compound, system, method, remark, result
clean RuO2(110), "ordered monolayer of the sulfonic acid C4H10O3S (R-SO3H → RSO3* + H*, R = butyl, H* on a surface anion), 2.55 × 10¹⁴ molecules/cm², 1 per cell", r2SCAN+rVV10 on rev-vdW-DF2 geometries, not checked against measurements; r2SCAN+rVV10's magnetism here may be an artefact, bare-substrate work function 5.61 eV
amorphous 2:1:3 indium-gallium-zinc oxide, "O atom (bonded to 1 In, 1 Ga and 1 Zn; 2.72 Å from the defect) at interstitial H (charge -1; as H on metal; nearest metals Zn at 1.7 Å, Zn at 1.8 Å, Zn at 1.9 Å, Ga at 3.5 Å and In at 3.5 Å)", DFT-r2SCAN, such values missed their lab check; a learned potential made the glass; usually not the lowest form at this charge; includes a lasting rearrangement of the glass, ¹⁷O NMR quadrupolar coupling parameter C_Q 5.77 MHz; electric-field-gradient (EFG) asymmetry η 0.12